With WC, we obtain for Ba2CaB2O6 (R-3m) a hole effective mass (harmonic mean over directions) of 1.465 m₀, an elastic stiffness c11 of 168.9 GPa, an elastic stiffness c12 of 135.3 GPa, an elastic stiffness c13 of 57.75 GPa and an elastic stiffness c33 of 84.40 GPa. In the lab, SiC (α, P63mc) shows a hole mass of 1 m_e (weighted average). Calculations on 21R-SiC (R3m) with GGA-PBEsol yield a hole effective mass (harmonic mean over directions) of 0.622 m₀.